InHf2S4 (R-3m, #166) by r²SCAN → heat of formation -1.49 eV atom⁻¹
GeSbI (R-3m, #166) by r²SCAN+D4 → heat of formation -0.05 eV atom⁻¹
Ta5Mo2As2 (I4/mmm, #139) by r²SCAN+rVV10 → heat of formation -0.35 eV atom⁻¹
Hf12N13 (P31m, #157) by r²SCAN → heat of formation -1.90 eV atom⁻¹
PbBi2(TeO6)(SeO4)2 (P-31c, #163) by r²SCAN+rVV10 → heat of formation -0.96 eV atom⁻¹
WO2 (P6_3/mmc, #194) by r²SCAN+rVV10 → heat of formation -2.09 eV atom⁻¹ [expt.: WO2 (monoclinic, P21/c): formation enthalpy = -590 kJ/mol]
Mo7Se8 (P31) by r²SCAN → heat of formation -0.53 eV atom⁻¹
TaNbO5 (Pnma, #62) by r²SCAN → heat of formation -2.97 eV atom⁻¹
BiGe7O15F (P1, #1), spin-restricted by HSE → heat of formation -1.65 eV atom⁻¹
Bi2S (P-3m1, #164) by r²SCAN+rVV10 → heat of formation -0.20 eV atom⁻¹
Ge4Si4B9As8N9 (P3m1, #156) by r²SCAN → heat of formation -0.76 eV atom⁻¹
La17ScZn17GeSi18 (Pmm2) by LDA → heat of formation -0.65 eV atom⁻¹